amorphous InGaZnO4 (cooled at 270 K/ps), O atom (bonded to 1 In, 1 Ga and 2 Zn at 1.84 to 2.16 Å), defect-free, quenched sample 5 by HSE06 on r²SCAN geometries (remark: such values missed their lab check; a learned potential made the glass) -> ¹⁷O quadrupole coupling constant (C_Q) -2.79 MHz